Simulation summary

ScAs3O9 in Cc, electrons / r2SCAN + SOC / Seebeck coefficient at 900 K and a carrier concentration of 1e+18 cm⁻³: -580 μV K⁻¹ / Seebeck coefficient at 900 K and a carrier concentration of 1e+19 cm⁻³: -382 μV K⁻¹ / Seebeck coefficient at 900 K and a carrier concentration of 1e+20 cm⁻³: -194 μV K⁻¹ / Seebeck coefficient at 900 K and a carrier concentration of 1e+21 cm⁻³: -44 μV K⁻¹
CSi7 in P-43m, positive charge carriers (holes) / HSE06 + SOC / Seebeck coefficient at 900 K and a carrier concentration of 1e+18 cm⁻³: 41 μV K⁻¹ / Seebeck coefficient at 900 K and a carrier concentration of 1e+19 cm⁻³: 147 μV K⁻¹ / Seebeck coefficient at 900 K and a carrier concentration of 1e+20 cm⁻³: 256 μV K⁻¹ / Seebeck coefficient at 900 K and a carrier concentration of 1e+21 cm⁻³: 114 μV K⁻¹
AgPS4Zn in Pna2_1, conduction-band electrons / r2SCAN + SOC / Seebeck coefficient at 900 K and a carrier concentration of 1e+18 cm⁻³: -727 μV K⁻¹ / Seebeck coefficient at 900 K and a carrier concentration of 1e+19 cm⁻³: -529 μV K⁻¹ / Seebeck coefficient at 900 K and a carrier concentration of 1e+20 cm⁻³: -332 μV K⁻¹ / Seebeck coefficient at 900 K and a carrier concentration of 1e+21 cm⁻³: -145 μV K⁻¹
Mg3Nb2O8 in C2/m, conduction-band electrons / HSE06 + SOC / Seebeck coefficient at 900 K and a carrier concentration of 1e+18 cm⁻³: -835 μV K⁻¹ / Seebeck coefficient at 900 K and a carrier concentration of 1e+19 cm⁻³: -636 μV K⁻¹ / Seebeck coefficient at 900 K and a carrier concentration of 1e+20 cm⁻³: -438 μV K⁻¹ / Seebeck coefficient at 900 K and a carrier concentration of 1e+21 cm⁻³: -243 μV K⁻¹
Al8As7Sb in F-43m, conduction-band electrons / r2SCAN + SOC / Seebeck coefficient at 900 K and a carrier concentration of 1e+18 cm⁻³: -508 μV K⁻¹ / Seebeck coefficient at 900 K and a carrier concentration of 1e+19 cm⁻³: -316 μV K⁻¹ / Seebeck coefficient at 900 K and a carrier concentration of 1e+20 cm⁻³: -168 μV K⁻¹
BaFMgP in P4/nmm, positive charge carriers (holes) / HSE06 + SOC / Seebeck coefficient at 900 K and a carrier concentration of 1e+18 cm⁻³: 780 μV K⁻¹ / Seebeck coefficient at 900 K and a carrier concentration of 1e+19 cm⁻³: 582 μV K⁻¹ / Seebeck coefficient at 900 K and a carrier concentration of 1e+20 cm⁻³: 385 μV K⁻¹ / Seebeck coefficient at 900 K and a carrier concentration of 1e+21 cm⁻³: 198 μV K⁻¹
monoclinic CaO6Sr2W, conduction-band electrons / HSE06 + SOC / Seebeck coefficient at 900 K and a carrier concentration of 1e+18 cm⁻³: -755 μV K⁻¹ / Seebeck coefficient at 900 K and a carrier concentration of 1e+19 cm⁻³: -557 μV K⁻¹ / Seebeck coefficient at 900 K and a carrier concentration of 1e+20 cm⁻³: -361 μV K⁻¹ / Seebeck coefficient at 900 K and a carrier concentration of 1e+21 cm⁻³: -177 μV K⁻¹
LiRbS in P4/nmm, conduction-band electrons / HSE06 + SOC / Seebeck coefficient at 900 K and a carrier concentration of 1e+18 cm⁻³: -500 μV K⁻¹ / Seebeck coefficient at 900 K and a carrier concentration of 1e+19 cm⁻³: -304 μV K⁻¹ / Seebeck coefficient at 900 K and a carrier concentration of 1e+20 cm⁻³: -131 μV K⁻¹
YScO3 (yttrium orthoscandate) in P6_3/mmc, conduction-band electrons / HSE06 + SOC / Seebeck coefficient at 900 K and a carrier concentration of 1e+18 cm⁻³: -726 μV K⁻¹ / Seebeck coefficient at 900 K and a carrier concentration of 1e+19 cm⁻³: -528 μV K⁻¹ / Seebeck coefficient at 900 K and a carrier concentration of 1e+20 cm⁻³: -330 μV K⁻¹ / Seebeck coefficient at 900 K and a carrier concentration of 1e+21 cm⁻³: -135 μV K⁻¹
LaInO3 (lanthanum indium oxide) in Imma, conduction-band electrons / r2SCAN + SOC / Seebeck coefficient at 900 K and a carrier concentration of 1e+18 cm⁻³: -538 μV K⁻¹ / Seebeck coefficient at 900 K and a carrier concentration of 1e+19 cm⁻³: -342 μV K⁻¹ / Seebeck coefficient at 900 K and a carrier concentration of 1e+20 cm⁻³: -159 μV K⁻¹
AgCaSe3Y in P2_1/m, conduction-band electrons / r2SCAN + SOC (remark: The undoped crystal's own electrons and holes change the coefficient by 10 μV/K or more up to 10¹⁸ per cm³ at 900 K, and the second set's often at heavier doping and lower temperature too. Those values hang on the gap, and on giving electrons and holes the same relaxation time. r2SCAN usually makes a gap too narrow. HSE06 gives these bands a gap of 1.52 eV) / Seebeck coefficient at 900 K and a carrier concentration of 1e+18 cm⁻³: -551 μV K⁻¹ / Seebeck coefficient at 900 K and a carrier concentration of 1e+19 cm⁻³: -365 μV K⁻¹ / Seebeck coefficient at 900 K and a carrier concentration of 1e+20 cm⁻³: -178 μV K⁻¹
Ag2BaF2S2Sr in P4mm, positive charge carriers (holes) / HSE06 + SOC / Seebeck coefficient at 900 K and a carrier concentration of 1e+18 cm⁻³: 732 μV K⁻¹ / Seebeck coefficient at 900 K and a carrier concentration of 1e+19 cm⁻³: 534 μV K⁻¹ / Seebeck coefficient at 900 K and a carrier concentration of 1e+20 cm⁻³: 335 μV K⁻¹ / Seebeck coefficient at 900 K and a carrier concentration of 1e+21 cm⁻³: 140 μV K⁻¹
wurtzite-stannite Cu2HgSe4Si, positive charge carriers (holes) / r2SCAN + SOC (remark: The undoped crystal's own electrons and holes change the coefficient by 10 μV/K or more up to 10¹⁹ per cm³ at 600 K and up to 10²⁰ at 900 K, and the second set's often at heavier doping and lower temperature too. Those values, of which some even have their sign reversed, hang on the gap, and on giving electrons and holes the same relaxation time. r2SCAN usually makes a gap too narrow. HSE06 gives these bands a gap of 1.01 eV) / Seebeck coefficient at 900 K and a carrier concentration of 1e+18 cm⁻³: -139 μV K⁻¹ / Seebeck coefficient at 900 K and a carrier concentration of 1e+19 cm⁻³: 3 μV K⁻¹ / Seebeck coefficient at 900 K and a carrier concentration of 1e+20 cm⁻³: 308 μV K⁻¹ / Seebeck coefficient at 900 K and a carrier concentration of 1e+21 cm⁻³: 158 μV K⁻¹
AlInSb2 in I-42d, positive charge carriers (holes) / r2SCAN + SOC (remark: The undoped crystal's own electrons and holes change the coefficient by 10 μV/K or more up to 10¹⁸ per cm³ at 900 K, and the second set's often at heavier doping and lower temperature too. Those values hang on the gap, and on giving electrons and holes the same relaxation time. r2SCAN usually makes a gap too narrow. HSE06 gives these bands a gap of 1.15 eV) / Seebeck coefficient at 900 K and a carrier concentration of 1e+18 cm⁻³: 528 μV K⁻¹ / Seebeck coefficient at 900 K and a carrier concentration of 1e+19 cm⁻³: 384 μV K⁻¹ / Seebeck coefficient at 900 K and a carrier concentration of 1e+20 cm⁻³: 201 μV K⁻¹ / Seebeck coefficient at 900 K and a carrier concentration of 1e+21 cm⁻³: 82 μV K⁻¹
double perovskite GeLa2MgO6, positive charge carriers (holes) / HSE06 + SOC / Seebeck coefficient at 900 K and a carrier concentration of 1e+18 cm⁻³: 859 μV K⁻¹ / Seebeck coefficient at 900 K and a carrier concentration of 1e+19 cm⁻³: 661 μV K⁻¹ / Seebeck coefficient at 900 K and a carrier concentration of 1e+20 cm⁻³: 463 μV K⁻¹ / Seebeck coefficient at 900 K and a carrier concentration of 1e+21 cm⁻³: 264 μV K⁻¹
B2Ru5Ta3 in P4/mbm, positive charge carriers (holes) / HSE06 + SOC / Seebeck coefficient at 900 K and a carrier concentration of 1e+18 cm⁻³: -10 μV K⁻¹ / Seebeck coefficient at 900 K and a carrier concentration of 1e+19 cm⁻³: -10 μV K⁻¹ / Seebeck coefficient at 900 K and a carrier concentration of 1e+20 cm⁻³: -10 μV K⁻¹ / Seebeck coefficient at 900 K and a carrier concentration of 1e+21 cm⁻³: -7 μV K⁻¹
AlIn7P8 in F-43m, conduction-band electrons / r2SCAN + SOC / Seebeck coefficient at 900 K and a carrier concentration of 1e+18 cm⁻³: -372 μV K⁻¹ / Seebeck coefficient at 900 K and a carrier concentration of 1e+19 cm⁻³: -193 μV K⁻¹ / Seebeck coefficient at 900 K and a carrier concentration of 1e+20 cm⁻³: -120 μV K⁻¹
Bi2WO6 in C2/m, electrons / r2SCAN + SOC / Seebeck coefficient at 900 K and a carrier concentration of 1e+18 cm⁻³: -769 μV K⁻¹ / Seebeck coefficient at 900 K and a carrier concentration of 1e+19 cm⁻³: -570 μV K⁻¹ / Seebeck coefficient at 900 K and a carrier concentration of 1e+20 cm⁻³: -372 μV K⁻¹ / Seebeck coefficient at 900 K and a carrier concentration of 1e+21 cm⁻³: -174 μV K⁻¹
AsISe in P2_1/c, positive charge carriers (holes) / HSE06 + SOC / Seebeck coefficient at 900 K and a carrier concentration of 1e+18 cm⁻³: 754 μV K⁻¹ / Seebeck coefficient at 900 K and a carrier concentration of 1e+19 cm⁻³: 556 μV K⁻¹ / Seebeck coefficient at 900 K and a carrier concentration of 1e+20 cm⁻³: 357 μV K⁻¹ / Seebeck coefficient at 900 K and a carrier concentration of 1e+21 cm⁻³: 160 μV K⁻¹
BaTeO4 (barium tellurate) in P2_1/c, conduction-band electrons / HSE06 + SOC / Seebeck coefficient at 900 K and a carrier concentration of 1e+18 cm⁻³: -565 μV K⁻¹ / Seebeck coefficient at 900 K and a carrier concentration of 1e+19 cm⁻³: -368 μV K⁻¹ / Seebeck coefficient at 900 K and a carrier concentration of 1e+20 cm⁻³: -180 μV K⁻¹ / Seebeck coefficient at 900 K and a carrier concentration of 1e+21 cm⁻³: -51 μV K⁻¹
Bi3O6Sc in R-3, conduction-band electrons / r2SCAN + SOC / Seebeck coefficient at 900 K and a carrier concentration of 1e+18 cm⁻³: -728 μV K⁻¹ / Seebeck coefficient at 900 K and a carrier concentration of 1e+19 cm⁻³: -530 μV K⁻¹ / Seebeck coefficient at 900 K and a carrier concentration of 1e+20 cm⁻³: -333 μV K⁻¹ / Seebeck coefficient at 900 K and a carrier concentration of 1e+21 cm⁻³: -143 μV K⁻¹
AsS3Sb in Pnma, conduction-band electrons / HSE06 + SOC / Seebeck coefficient at 900 K and a carrier concentration of 1e+18 cm⁻³: -682 μV K⁻¹ / Seebeck coefficient at 900 K and a carrier concentration of 1e+19 cm⁻³: -484 μV K⁻¹ / Seebeck coefficient at 900 K and a carrier concentration of 1e+20 cm⁻³: -292 μV K⁻¹ / Seebeck coefficient at 900 K and a carrier concentration of 1e+21 cm⁻³: -125 μV K⁻¹
As2Ca2Mg in Cmc2_1, positive charge carriers (holes) / HSE06 + SOC / Seebeck coefficient at 900 K and a carrier concentration of 1e+18 cm⁻³: 658 μV K⁻¹ / Seebeck coefficient at 900 K and a carrier concentration of 1e+19 cm⁻³: 460 μV K⁻¹ / Seebeck coefficient at 900 K and a carrier concentration of 1e+20 cm⁻³: 270 μV K⁻¹ / Seebeck coefficient at 900 K and a carrier concentration of 1e+21 cm⁻³: 120 μV K⁻¹
X2-lutetium orthosilicate in C2/c, conduction-band electrons / r2SCAN + SOC / Seebeck coefficient at 900 K and a carrier concentration of 1e+18 cm⁻³: -541 μV K⁻¹ / Seebeck coefficient at 900 K and a carrier concentration of 1e+19 cm⁻³: -345 μV K⁻¹ / Seebeck coefficient at 900 K and a carrier concentration of 1e+20 cm⁻³: -162 μV K⁻¹
AlMg2N4Ta in Pmn2_1, conduction-band electrons / HSE06 + SOC / Seebeck coefficient at 900 K and a carrier concentration of 1e+18 cm⁻³: -676 μV K⁻¹ / Seebeck coefficient at 900 K and a carrier concentration of 1e+19 cm⁻³: -478 μV K⁻¹ / Seebeck coefficient at 900 K and a carrier concentration of 1e+20 cm⁻³: -287 μV K⁻¹ / Seebeck coefficient at 900 K and a carrier concentration of 1e+21 cm⁻³: -126 μV K⁻¹
2H-molybdenum(IV) sulfide, positive charge carriers (holes) / r2SCAN + SOC (remark: The undoped crystal's own electrons and holes change the coefficient by 10 μV/K or more up to 10¹⁸ per cm³ at 900 K, and the second set's often at heavier doping and lower temperature too. Those values hang on the gap, and on giving electrons and holes the same relaxation time. r2SCAN usually makes a gap too narrow. HSE06 gives these bands a gap of 1.42 eV) / Seebeck coefficient at 900 K and a carrier concentration of 1e+18 cm⁻³: 478 μV K⁻¹ / Seebeck coefficient at 900 K and a carrier concentration of 1e+19 cm⁻³: 404 μV K⁻¹ / Seebeck coefficient at 900 K and a carrier concentration of 1e+20 cm⁻³: 216 μV K⁻¹ / Seebeck coefficient at 900 K and a carrier concentration of 1e+21 cm⁻³: 75 μV K⁻¹
KAlMo2O8 (potassium aluminium molybdate) in P-3m1, positive charge carriers (holes) / r2SCAN + SOC / Seebeck coefficient at 900 K and a carrier concentration of 1e+18 cm⁻³: 839 μV K⁻¹ / Seebeck coefficient at 900 K and a carrier concentration of 1e+19 cm⁻³: 641 μV K⁻¹ / Seebeck coefficient at 900 K and a carrier concentration of 1e+20 cm⁻³: 443 μV K⁻¹ / Seebeck coefficient at 900 K and a carrier concentration of 1e+21 cm⁻³: 250 μV K⁻¹
elpasolite caesium silver antimony chloride, conduction-band electrons / r2SCAN + SOC / Seebeck coefficient at 900 K and a carrier concentration of 1e+18 cm⁻³: -630 μV K⁻¹ / Seebeck coefficient at 900 K and a carrier concentration of 1e+19 cm⁻³: -432 μV K⁻¹ / Seebeck coefficient at 900 K and a carrier concentration of 1e+20 cm⁻³: -239 μV K⁻¹ / Seebeck coefficient at 900 K and a carrier concentration of 1e+21 cm⁻³: -74 μV K⁻¹
stannite-type CuGaSe4Zn2, positive charge carriers (holes) / r2SCAN + SOC (remark: The undoped crystal's own electrons and holes change the coefficient by 10 μV/K or more up to 10¹⁸ per cm³ at 900 K, and the second set's often at heavier doping and lower temperature too. Those values hang on the gap, and on giving electrons and holes the same relaxation time. r2SCAN usually makes a gap too narrow. HSE06 gives these bands a gap of 1.73 eV) / Seebeck coefficient at 900 K and a carrier concentration of 1e+18 cm⁻³: 687 μV K⁻¹ / Seebeck coefficient at 900 K and a carrier concentration of 1e+19 cm⁻³: 539 μV K⁻¹ / Seebeck coefficient at 900 K and a carrier concentration of 1e+20 cm⁻³: 345 μV K⁻¹ / Seebeck coefficient at 900 K and a carrier concentration of 1e+21 cm⁻³: 171 μV K⁻¹
Na2SiO3 in Cmc21, electrons / HSE06 + SOC / Seebeck coefficient at 900 K and a carrier concentration of 1e+18 cm⁻³: -541 μV K⁻¹ / Seebeck coefficient at 900 K and a carrier concentration of 1e+19 cm⁻³: -344 μV K⁻¹ / Seebeck coefficient at 900 K and a carrier concentration of 1e+20 cm⁻³: -161 μV K⁻¹
KCuZrSe3 in Cmcm, holes / r2SCAN + SOC (remark: The undoped crystal's own electrons and holes change the coefficient by 10 μV/K or more up to 10¹⁹ per cm³ at 600 K and up to 10¹⁹ at 900 K, and the second set's often at heavier doping and lower temperature too. Those values hang on the gap, and on giving electrons and holes the same relaxation time. r2SCAN usually makes a gap too narrow. HSE06 gives these bands a gap of 0.96 eV) / Seebeck coefficient at 900 K and a carrier concentration of 1e+18 cm⁻³: 31 μV K⁻¹ / Seebeck coefficient at 900 K and a carrier concentration of 1e+19 cm⁻³: 161 μV K⁻¹ / Seebeck coefficient at 900 K and a carrier concentration of 1e+20 cm⁻³: 208 μV K⁻¹ / Seebeck coefficient at 900 K and a carrier concentration of 1e+21 cm⁻³: 75 μV K⁻¹
wurtz-stannite Ag2CdS4Sn, conduction-band electrons / r2SCAN + SOC (remark: The undoped crystal's own electrons and holes change the coefficient by 10 μV/K or more up to 10¹⁸ per cm³ at 900 K, and the second set's often at heavier doping and lower temperature too. Those values hang on the gap, and on giving electrons and holes the same relaxation time. r2SCAN usually makes a gap too narrow. HSE06 gives these bands a gap of 1.41 eV) / Seebeck coefficient at 900 K and a carrier concentration of 1e+18 cm⁻³: -372 μV K⁻¹ / Seebeck coefficient at 900 K and a carrier concentration of 1e+19 cm⁻³: -215 μV K⁻¹ / Seebeck coefficient at 900 K and a carrier concentration of 1e+20 cm⁻³: -81 μV K⁻¹